Simulation summary

crystal & symmetry & method & remark & result & measured \\
\hline
SnZnTe2 & R3m & PBE+D3(BJ) & doubtful & mean electronic relative permittivity 13.76; long-wavelength refractive index (mean over directions) 3.709 & - \\
ordered Cs0.5Rb0.5H & P4/mmm & PBEsol & - & mean electronic relative permittivity 3.130 & - \\
In2Al3GaN6 (indium aluminum gallium nitride) & P1 & PBEsol & - & mean electronic relative permittivity 5.764; long-wavelength refractive index (mean over directions) 2.401 & - \\
Ba2ZrHfO6 & Fm-3m & PBEsol & - & mean electronic relative permittivity 4.830; long-wavelength refractive index (mean over directions) 2.198; birefringence (extraordinary less ordinary index) 0.000 & - \\
K2AlInTe4 (potassium aluminum indium telluride) & I-42m & PBEsol+D3(BJ) & - & mean electronic relative permittivity 8.065; long-wavelength refractive index (mean over directions) 2.840 & - \\
ordered ZnSe0.5S0.5 & P-4m2 & PBEsol & - & mean electronic relative permittivity 6.733; long-wavelength refractive index (mean over directions) 2.595 & - \\
BiBrO4Sc2 & P4/mmm & PBEsol & - & mean electronic relative permittivity 4.610; long-wavelength refractive index (mean over directions) 2.147; birefringence (extraordinary less ordinary index) -0.084 & - \\
Na2LiRh3O6 (sodium lithium rhodium oxide) & C2/m & PBE & - & mean electronic relative permittivity 6.930; long-wavelength refractive index (mean over directions) 2.632 & - \\
AlGaI6O18 & P3 & PBEsol & - & mean electronic relative permittivity 4.512; long-wavelength refractive index (mean over directions) 2.124; birefringence (extraordinary less ordinary index) -0.082 & - \\
MgZnTe2 & P-4m2 & PBE & - & mean electronic relative permittivity 7.072; long-wavelength refractive index (mean over directions) 2.659 & - \\
Be2ZnCd3Te6 (beryllium zinc cadmium telluride) & P1 & PBEsol & - & mean electronic relative permittivity 8.525; long-wavelength refractive index (mean over directions) 2.920 & - \\
O8SiTi3 & P-4m2 & PBEsol & - & mean electronic relative permittivity 2.929; long-wavelength refractive index (mean over directions) 1.711; birefringence (extraordinary less ordinary index) -0.003 & - \\
NaAgCl2 (sodium silver chloride) & Pmmn & r2SCAN & - & mean electronic relative permittivity 3.329; long-wavelength refractive index (mean over directions) 1.825 & - \\
α-sodium tetrathioantimonate & - & PBE & - & mean electronic relative permittivity 4.628; long-wavelength refractive index (mean over directions) 2.151 & - \\
ordered In0.5Al1.5O3 & R3 & RPBE & - & mean electronic relative permittivity 3.674 & - \\
Ge3Si3N8 & R-3m & PBEsol & - & mean electronic relative permittivity 5.991 & - \\
cubic ceric oxide & - & PBEsol & - & mean electronic relative permittivity 7.821; long-wavelength refractive index (mean over directions) 2.797; birefringence (extraordinary less ordinary index) 0.000 & electronic permittivity 5.31 (fluorite), refractive index 2.2 (cubic, at 5000 nm) \\
C6Ga3InN12 & R3 & PBEsol & - & mean electronic relative permittivity 4.504; long-wavelength refractive index (mean over directions) 2.122 & - \\
CdH4MgO4 & C2/m & PBE+D3(BJ) & - & mean electronic relative permittivity 3.110; long-wavelength refractive index (mean over directions) 1.764 & - \\
BeZnCdTe3 & Cc & r2SCAN & - & mean electronic relative permittivity 7.483; long-wavelength refractive index (mean over directions) 2.736 & - \\
ClCs2HgI5Pd & Fmm2 & PBE & doubtful & mean electronic relative permittivity 5.892; long-wavelength refractive index (mean over directions) 2.427 & - \\
Ge2N4Sn & R3m & PBEsol & doubtful & mean electronic relative permittivity 7.671; long-wavelength refractive index (mean over directions) 2.770 & - \\
ordered In0.6Al0.4P & I-4m2 & PBEsol & doubtful & mean electronic relative permittivity 9.881; long-wavelength refractive index (mean over directions) 3.143 & - \\
ordered Hf0.5Ti0.5O2 & P2/c & PBE & - & mean electronic relative permittivity 5.219; long-wavelength refractive index (mean over directions) 2.284 & Hf0.5Ti0.5O2 (orthorhombic, Pbcn): refractive index 2.2 (film, at 550 nm, annealed, XPS Hf:Ti 0.38:0.62) \\